crystal; symmetry; experimental value; functional; remark; result
CuInSnS4; Imma, #74; -; r2SCAN+rVV10; -; ΔE_f -0.61 eV/atom
NaInGe2O6; C2/c; -; DFT-r2SCAN; -; total magnetic moment per atom 0.00 μB per atom
TiN on 2.1 nm HfO2 and 0.5 nm SiO2, oxygen plane with 3 vacant, contact plane with 4 vacant, second plane with 1 C and 1 O; -; -; r2SCAN; -; "gate-source threshold voltage -0.534 V; decimal logarithm of the gate-oxide leakage current density -0.417 A/cm²; gate effective work function 3.66 eV"
Pb4Sc16O19F18(1 0 0) surface; C2, #5; -; DD-RSH-CAM, with the vacuum from r2SCAN+rVV10; -; "DD-RSH-CAM ionization potential 5.70 eV; depth of the DD-RSH-CAM conduction band minimum below the vacuum level 1.11 eV"
TlGaSe2; I-4m2, #119; -; HSE06+D3; -; ΔE_f -0.61 eV/atom
fluorite-type PtAl2(1 1 0) surface; Fm-3m, #225; -; DFT-r2SCAN; -; work function φ 4.58 eV
rock-salt ZrN; Fm-3m; formation enthalpy = -1.894 eV/atom (B1); r2SCAN+rVV10; -; ΔE_f -2.02 eV/atom
Th2Ir2Pb; P4/mbm, #127; -; DFT-r2SCAN; -; total magnetic moment per atom 0.00 μB per atom
GaSb: GaSb with 2 Si added, and 1 Ga and 2 Sb removed, in charge state −2, structure d1a7f8; -; -; PBEsol; -; E_rel (start = 0) -0.40 eV
GaAs–GaSb alloy (9% GaSb) doped with Zn to 10^18.05 cm⁻³, grown at 675 °C, anion share 0.83 and a hydrogen partial pressure of 10^−1 bar, with a post-growth anneal at 400 °C; -; -; HSE (33% exact exchange) defect energies in mass action; -; "log10 of the hole concentration in cm⁻³ 17.98; log10 of the solubility limit in cm⁻³ 19.67; dopant chemical potential relative to saturation -0.629 eV"
TiZn; P4/mmm, #123; -; DFT-r2SCAN; -; ΔE_f -0.26 eV/atom
TaRhTe2; P3m1, #156; -; r2SCAN+rVV10; -; "crystallographic density D_x 8.68 g/cm3; ΔE vs. competing phases 22 meV per atom; cohesive energy 5.27 eV/atom"
Gd2Co2I; P-6m2, #187; -; DFT-r2SCAN; the magnetic order is undecided; "site magnetic moment (max.) 7.24 Bohr magnetons; μ_0M 0.00 T; magnitude of the spin polarisation P at the Fermi energy 0.0 %"
BaZrO3; R-3; -; r2SCAN+rVV10; -; total magnetic moment per atom 0.00 μB per atom
CaNd2N2Se; P6_3/mmc, #194; -; DFT-r2SCAN; -; "shear elastic modulus 55.9 GPa; Young's modulus E 141 GPa"
YMgGeCl; P3m1, #156; -; DFT-r2SCAN; -; average volume per atom 25.9 Å^3/atom